First-principles data

## HfRb4Te4(110) surface in I-42m, no. 121, 5.2 Å thick film
N12 results
remark: doubtful: it includes the strain energy of another functional's geometry
surface energy: 0.15 J/m2

## AuRb4I2Cl in P2/m, no. 10, neutral I monovacancy (V_I) (site 2 of 2), supercell of 32 atoms
DFT-HSE06 results
mean outward shift of the defect site's first shell of neighbours: -0.048 Å
largest shift of a host atom: 0.052 Å

## AuLa4Br5 in C2/m, no. 12, I-for-Br substitution (I_Br) (site 2 of 3), 1 out of 15
DFT-r2SCAN results
density of states within about 0.4 eV of the Fermi level: 0.598 states/eV per atom

## RuV2Ta in F-43m, no. 216
DFT-r2SCAN results
calculated band gap: 0.00 eV

## EuPt2Si2 in C2/m, As substituting for Si, 1 in 12
DFT-r2SCAN results
substitution energy: 0.31 eV

## MgIrP in P-62m, As substituting for P (next to 3 Ir and 6 Mg), 16.7% As
DFT-r2SCAN results
lattice constant a: 6.406 Å
lattice constant c: 3.749 Å
mean distance from the doped site to its 9 nearest neighbours: 2.657 Å
change in volume per atom: 1.580 %

## potassium trifluoromanganate, (100) film, thickness ~9 Å, Br replacing the outermost F atoms
DFT-PBEsol results
mean distance to the nearest neighbour: 2.244 Å
height between the outermost atoms: 9.665 Å
distance from a replaced site to the nearest atom of the rest of the film: 2.419 Å

## Ir7Ta in Fm-3m, no. 225, neutral Ta on the Ir site (Ta_Ir) (next to 12 Ir), 32-atom supercell, Ta-rich conditions
DFT (LDA) results
remark: doubtful: it includes the strain energy of another functional's geometry
formation energy: -3.01 eV